## Ba2CuNi (No. 160)
r²SCAN+rVV10 results
closest Ni–Cu contact distance: 2.49 Å
closest Ba–Cu contact distance: 3.22 Å
closest Ba–Ni contact distance: 3.22 Å

## BiF6Na2Rb (No. 146)
r²SCAN shifted to the HSE06 gap + spin-orbit coupling results
direct optical absorption onset E_onset at 1 μm⁻¹: 5.78 eV
calculated absorption onset relative to the band gap: 0.04 eV
direct optical absorption onset E_onset at 10 μm⁻¹: 5.78 eV
direct absorption coefficient at 589 nm: 0.00 per μm
ideal solar cell efficiency for a 0.5 μm thick absorber with direct absorption only: 0.0 %

## CsAgHfCl6 (P-31c)
r²SCAN+rVV10 results
volume per atom: 33.6 Å^3/atom

## In6Ni6Sc (No. 71)
r2SCAN results
Js: 0.058 T
P(EF): 24 %

## Pt12Zn3Ge (P4/mmm)
r2SCAN results
mean Bader charge on platinum atoms: -0.27 e
mean Bader charge on zinc atoms: 0.81 e
mean Bader charge on germanium atoms: 0.81 e

## MgPtRhTi (No. 216)
r2SCAN results
closest Mg–Pt contact distance: 2.69 Å
closest Mg–Rh contact distance: 2.69 Å
closest Ti–Rh contact distance: 2.69 Å

## Cl4RbTi (No. 15)
r²SCAN+U+rVV10 shifted to the HSE06 gap results
calculated absorption onset relative to the band gap: 0.30 eV
direct optical absorption onset E_onset at 10 μm⁻¹: 4.89 eV
direct absorption coefficient at 589 nm: 0.00 per μm
ideal solar cell efficiency for a 0.5 μm thick absorber with direct absorption only: 3.2 %

## C20H26CdN4O12S2 (P-1)
HSE06 results
calculated electronic band gap: 3.73 eV

## Ni2Pd6W (No. 12)
r2SCAN results
closest Ni–Pd contact distance: 2.59 Å
closest W–Ni contact distance: 2.59 Å
minimum Pd–Pd interatomic distance: 2.67 Å

## AsSb2Te6Tl3 (No. 12)
r²SCAN+rVV10 results
average QTAIM atomic volume of Tl: 31.1 Å^3
average QTAIM atomic volume of Sb: 25.6 Å^3
average QTAIM atomic volume of As: 20.9 Å^3
average QTAIM atomic volume of Te: 36.9 Å^3

## B6Nb2Ti3 (No. 65)
r2SCAN results
ΔEf: -0.94 eV per atom

## BiNbO4 (No. 15)
r²SCAN shifted to the HSE06 gap results
n∞: 2.41
electronic dielectric constant: 5.80
589 nm refractive index: 2.51
birefringence Δn at long wavelengths: 0.153
double refraction for 589 nm light: 0.195
Vd: 18

## Ba5Ge2Sb (No. 140)
r2SCAN results
electric field gradient (EFG) Vzz at germanium nuclei: 12.8 ×10²¹ V/m²
Ge quadrupolar asymmetry parameter ηQ: 0.12
absolute value of the nuclear quadrupole coupling constant of germanium: 60.6 MHz
highest ν_NQR(Ge): 10.1 MHz
electric field gradient (EFG) Vzz at antimony nuclei: 6.71 ×10²¹ V/m²
Sb quadrupolar asymmetry parameter ηQ: 0.00

## Pt2RhSc8 (No. 12)
r2SCAN results
volume per atom: 20.6 Å^3/atom

## Br2CaH2O2Sn (No. 156)
r2SCAN results
closest O–H contact distance: 0.97 Å
closest Ca–O contact distance: 2.38 Å
closest Sn–O contact distance: 2.42 Å
closest H–Br contact distance: 2.81 Å

## Bi2CaO8Ta (No. 65)
r2SCAN results
reflectance at a wavelength of 450 nm: 21 %
reflectance at a wavelength of 550 nm: 18 %
reflectance at a wavelength of 633 nm: 15 %
reflectance at a wavelength of 650 nm: 14 %

## FeNiPt (C2)
r2SCAN results
mean Bader charge on iron atoms: 0.71 e
mean Bader charge on nickel atoms: 0.09 e
mean Bader charge on platinum atoms: -0.80 e

## NaCSO3Cl3·H2O (No. 14)
r²SCAN+rVV10 shifted to the HSE06 gap results
index of refraction for a-polarized light (589 nm): 1.59
RI at 589 nm (along b): 1.69
RI (λ = 589 nm, ⊥ ab plane): 1.69

## Zr4CuSi (P4/mcc)
r2SCAN results
average QTAIM atomic volume of Zr: 18.7 Å^3
average QTAIM atomic volume of Cu: 19.4 Å^3
average QTAIM atomic volume of Si: 21.4 Å^3

## Ir2SrTi2 (No. 139)
r2SCAN results
closest Ti–Ir contact distance: 2.56 Å
closest Sr–Ir contact distance: 3.32 Å

## YCuAgAl (F-43m)
r2SCAN results
reflectance at a wavelength of 450 nm: 46 %
reflectance at a wavelength of 550 nm: 57 %
reflectance at a wavelength of 633 nm: 47 %
reflectance at a wavelength of 650 nm: 48 %

## CrGeIrO6 (No. 102)
HSE06 results
highest Cr on-site moment magnitude within atom-centered spheres: 2.35 Bohr magnetons
highest Ir on-site moment magnitude within atom-centered spheres: 0.80 Bohr magnetons
highest O on-site moment magnitude within atom-centered spheres: 0.13 Bohr magnetons

## ordered ZrSb0.5As0.5 (No. 194)
r2SCAN results
reflectance at a wavelength of 450 nm: 47 %
reflectance at a wavelength of 550 nm: 47 %
reflectance at a wavelength of 633 nm: 47 %
reflectance at a wavelength of 650 nm: 47 %

## B2CS (No. 122)
r2SCAN results
density-of-states mass of conduction electrons: 0.93 m0
effective conduction band density of states (300 K): 2.3e+19 cm^-3
energy separation to the next conduction band: 0.67 eV
hole eff. mass: 0.37 m0
mh* (DOS): 0.86 m0
valence-band effective DOS at 300 K: 2e+19 cm^-3